Mn on W's site in free-standing monolayer 2H-WS2 was studied in HSE06 hybrid DFT (remark: such sites, shapes and spins missed their lab check), where its d_min(Mn–S) in charge state +1 equals 2.33 Å, its Bader charge on Mn (q = +1) equals 1.07 e, its d_min(Mn–S) in charge state 0 equals 2.33 Å, its Bader charge on Mn (q = 0) equals 1.15 e, its d_min(Mn–S) in charge state -1 equals 2.32 Å and its Bader charge on Mn (q = -1) equals 1.17 e.